Calculated properties

With harmonic transition-state theory on r²SCAN+rVV10//rev-vdW-DF2, we obtain for the reaction Cu(dmap)2* → Cu(CH3N(CH3)CH2CH(CH2)O)(dmap)* + H* on Al-terminated θ-CuAl2(001) precovered with 3.8 CH3 per nm² (1.83 nm² cell, dmap: 1-dimethylamino-2-propoxide) (remark: the same calculation in rev-vdW-DF2 missed its lab check on clean surfaces' barriers; the surface itself rearranges; the layer rearranges into a higher form than its reference, and a lower one may exist; the search may have missed a lower arrangement of the layer; may be too fast, as any rise to the separated fragments isn't counted) a log10 of the forward rate constant in s⁻¹ (200 °C) of -1.5, a log10 of the forward rate constant in s⁻¹ (300 °C) of 1.0, a log10 of the forward rate constant in s⁻¹ (400 °C) of 2.8 and a log10 of the reaction probability per collision from the gas (300 °C, if the layer doesn't block it) of 0.0.
With r²SCAN+rVV10, we obtain for one O2 molecule on free-standing monolayer 1H-WS2 with two S vacancies, one in each face and as close as they can be (dissociated and chemisorbed) (remark: one such state, which may not be the lowest) a distance of its centre of mass from the sheet's mid-plane of 0.00 Å, a lateral distance of its centre of mass from the defect's centre of 0.00 Å, a Bader charge of the molecule's atoms together of -2.16 e, a shortest distance from the molecule's O to the sheet's W of 2.07 Å, a O-O distance between the molecule's formerly bonded atoms of 2.351 Å and a largest displacement of an atom of the sheet of 0.07 Å.
Calculations on the Ta(001)/Pca2_1-Hf₀.₅Zr₀.₅O₂(001)/Ta(001) junction in short circuit (film: 8 cation layers, ordered alloy, single domain, electrodes: BCC Ta strained to film, interfaces: abrupt, polarization reference: cubic fluorite) with r²SCAN+rVV10 (remark: not checked against measurements) yield an out-of-plane electric field in the film (negative if it opposes the polarization) of -2.0 MV/cm.
Calculations on the gas-phase dissociative electron attachment e⁻ + SiF2(NEt2) → SiF(NEt2) + F⁻ with PBE0-D3(BJ)//ωB97X-D3(BJ) (remark: not checked against measurements) yield a thermochemical threshold energy at 0 K of 1.28 eV.
With GGA-PBEsol, we obtain for wurtzite-type AlN ((0001) film, -1% biaxial strain, homogeneous polarization switching via the h-BN-like structure) (remark: the same calculation in r2SCAN+rVV10 missed its lab check; real films switch at far lower fields) an intrinsic coercive field from the path's steepest slope (forward) of 41.0 MV/cm and an intrinsic coercive field from the path's steepest slope (backward) of 41.3 MV/cm.
With r²SCAN+rVV10//rev-vdW-DF2, we obtain for *Ni(CH₂CHCH₂)₂ → *Ni(CH₂CHCH₂)(CH₂CHCH) + *H on the Al/Ni-terminated NiAl(110) facet (remark: the same calculation in rev-vdW-DF2 missed its lab check) an activation barrier from the adsorbed reactant of 0.57 eV and an energy of the transition state relative to the gas-phase reactant of -0.53 eV.
Calculations on Sn(NMe2)4 adsorbed on fluorinated β-Ga2O3(010), with 2.9 terminal F and 8.7 bridging F per nm² (non-dissociative adsorption, θ = 0.73 nm⁻²) with r²SCAN+rVV10 (remark: not checked against measurements; the surface is metastable, as it has a lower form) yield an adsorption energy (negative if bound) of -3.94 eV.
With r²SCAN ΔSCF on r²SCAN+rVV10 geometries, we obtain for a Hf atom (bonded to 4 Cl and H) of intact adsorbed HfCl4 on Si(100)-(2×1), with one H on each dimer atom (coverage 0.85 per nm²) (remark: not checked against measurements; less sure for a transition metal in a compound) an initial-state part of the Hf 4f7/2 shift (relative to Hf bonded to 4 Cl in gaseous HfCl4) of -0.33 eV.
With transition-state theory on r²SCAN+rVV10, we obtain for the etch step *MoO + *F → MoOF(g) (the Mo is an adatom, and takes F from the terrace) on Mo(110) with 3.6 F/nm² on the terrace (periodic surface cell, 1.12 nm² in area) (remark: not checked against measurements; the products lie above the transition state) a log10 of the rate constant of crossing the barrier in s⁻¹ (25 °C) of 6.2, a log10 of the rate constant of crossing the barrier in s⁻¹ (250 °C) of 9.1 and a log10 of the rate constant of crossing the barrier in s⁻¹ (600 °C) of 10.7.
With r²SCAN with semicore states, we obtain for an O atom (bonded to 1 In, 2 Ga and 1 Zn at 1.86 to 2.19 Å) in amorphous In-Ga-Zn oxide (In:Ga:Zn = 3:1:2) (defect-free, quenched sample 1) (remark: such values missed their lab check; a learned potential made the glass; the sign means little, as η is near 1) a quadrupole coupling C_Q of ¹⁷O of -3.19 MHz.
With r²SCAN, we obtain for an O atom (bonded to 2 In, 1 Ga and 1 Zn; 3.52 Å from the defect) at interstitial H (charge +1; as a hydroxyl; nearest metals Ga at 2.5 Å, In at 2.8 Å, In at 2.9 Å, In at 3.0 Å and In at 3.0 Å) in InGaZnO₄ in a low-density amorphous state at 4.75 g/cm³ (remark: not checked against measurements; a learned potential made the glass; includes a lasting rearrangement of the glass; without the cell's charged background, about 0.2 eV higher per unit of positive charge; with the core hole its sign may differ) an initial-state O 1s binding-energy shift (relative to its element's mean in the defect-free film) of 0.02 eV and an initial-state O 1s binding-energy shift (relative to the same atom without the defect) of -0.15 eV.
Calculations on a Zn atom (bonded to 4 O; 3.57 Å from the defect) at an O vacancy holding one H (charge +1; as H on metal; the missing O was bonded to 1 In, 1 Ga and 2 Zn; nearest metals Ga at 1.8 Å, Zn at 2.0 Å, In at 2.1 Å, Zn at 2.7 Å and Zn at 3.0 Å) in amorphous InGaZnO_x (In/Ga/Zn molar ratio 5/1/6) with LAK on r²SCAN geometries (remark: such values missed their lab check; a learned potential made the glass) yield a quadrupole coupling C_Q of ⁶⁷Zn of 8.5 MHz.
Calculations on the aqueous equilibrium [La(H2O)9]³⁺ + HO2⁻ ⇌ [La(HO2)(H2O)7]²⁺ + 2 H2O (ligand, in any protonation state: peroxide) with r²SCAN-D4/SMD//B3LYP-D4 with no outer waters (remark: the same calculation in ωB97M-V/SMD missed its lab check; the method's mean absolute error on like measurements is 8.8 log units) yield a log10 of the binding constant at 25 °C of 11.6.
Calculations on substitutional hydrogen on an oxygen site, H_O, in amorphous indium gallium zinc oxide (In:Ga:Zn = 2:1:1) (Fermi level at the CBM, ½O₂ and ½H₂ as reference states, averaged over 5 sites with 3 In and 1 Zn as nearest neighbors) with HSE06 (remark: a learned potential made the glass; not checked against measurements) yield a formation energy (charge +1) of 3.03 eV.
With transition-state theory on r²SCAN+rVV10, we obtain for bis(ethylcyclopentadienyl)ruthenium adsorbed on a full inhibitor layer of trimethoxy(propyl)silane (bound by Si(nPr)(OMe)3 → SiC5H13O2* + CH2O* + ½ H2; 2.0 per nm²) on clean W(110) surface (1.48 nm² of surface per supercell) (remark: not checked against measurements; with estimated vibrations) a Arrhenius activation energy of molecular desorption (250 °C) of 0.92 eV, a log10 of the prefactor of molecular desorption in s⁻¹ (250 °C) of 18.2, a log10 of the rate constant of molecular desorption in s⁻¹ (150 °C) of 7.3, a log10 of the rate constant of molecular desorption in s⁻¹ (250 °C) of 9.4 and a log10 of the rate constant of molecular desorption in s⁻¹ (350 °C) of 10.8.
Calculations on the etch step (*N)3SiF + F2(g) → (*N)2SiF2 + *NF (F2 breaking the Si-N back bond) on amorphous Si3N4 with 4.3 F and 4.3 NH per nm² (at the Si that starts bonded to F at 1.58, N at 1.73, N at 1.77 and N at 1.80 Å, whose 1.80 Å bond breaks, 1.16 nm² cell) with r²SCAN+rVV10 (remark: not checked against measurements; its edge-sharing tetrahedra may be unusually reactive; one patch of a glass that a learned potential made; one site of one small amorphous model; the surface is metastable, as it has a lower form) yield a reaction energy (from the separated reactants to the product) of -4.16 eV.
With HSE06 on r²SCAN geometries, we obtain for an extra Mg atom in fluorosilicate glass (SiOF) with 7% F (charge 0, mean over cells' lowest sites) (remark: not checked against measurements; the glass is a bond-switching model) a solution energy (against a free Mg atom) of -0.50 eV.
Calculations on the Σ5 (310)[001] symmetric tilt grain boundary in bcc V with LDA + Landauer transport (remark: the same calculation in r2SCAN missed its lab check; its magnetic state is unsure; may not be converged) yield a specific resistance of one spin channel alone (spin up) of 1.02 fΩ m² and a specific resistance of one spin channel alone (spin down) of 1.02 fΩ m².
Calculations on the Cu_{Si} defect in zinc-blende Si₀.₅Ge₀.₅ (an ordered alloy, charge -2, spin 1/2, about Cs symmetry, nucleus: Ge with 1 Cu at 2.36 Å and 3 Si at 2.38 to 2.41 Å, with the most spin) with r²SCAN on HSE06 geometries yield a net spin on the atom (in its Voronoi cell) of 0.176 electrons.
Calculations on the aqueous equilibrium [Cr(NH3)2(H2O)4]³⁺ ⇌ [Cr(NH3)2(OH)(H2O)3]²⁺ + H⁺ with LC-ωPBE-D3(BJ)/SMD//B3LYP-D4 with no outer waters and a literature proton hydration energy (remark: the same calculation in ωB97M-V/SMD missed its lab check; the method's mean absolute error on like measurements is 4.1 log units) yield a pKa at 25 °C of -1.1.
Calculations on [SbF₃(OH)₂]2- in aqueous media (distorted square-pyramidal geometry, singlet state) with B3LYP-D4/C-PCM with no outer waters yield a O-H bond length of the most positive H of 0.971 Å, a zero-point energy of 74.5 kJ/mol and a coordination number of Sb of 5.
Calculations on e + RuF₂Cl₂ → F + RuFCl₂+ + 2e (dissociative ionization, gas phase) with B2GP-PLYP-D3(BJ)//ωB97X-D3(BJ) (remark: not checked against measurements; a ground state's spin is unsure) yield a thermochemical threshold energy at 0 K of 12.82 eV.
Calculations on the CH₃C(CH)CH₃ adsorbate on Cu(111) with r²SCAN+rVV10//rev-vdW-DF2 (remark: the same calculation in rev-vdW-DF2 missed its lab check) yield a formation energy (against CH4(g) and H2(g)) of 3.81 eV.
Calculations on the gas-phase reaction Sr(hfac)2 → Sr(hfac) + hfac (hfac: hexafluoroacetylacetonato) with a collision-limit estimate on ωB97M(2)//PBE0-D3(BJ) (remark: not checked against measurements) yield a log10 of an upper bound on the high-pressure rate constant in s⁻¹ (200 °C) of -38.1, a log10 of an upper bound on the high-pressure rate constant in s⁻¹ (300 °C) of -27.7 and a log10 of an upper bound on the high-pressure rate constant in s⁻¹ (400 °C) of -20.4.